At the r²SCAN level, Al on C's site in Si2CN4 (Aea2) shows a shortest Al–N bond length, q = -3 of 1.72 Å and a distance of the Al atom from the lattice site, charge -3 of 1.04 Å.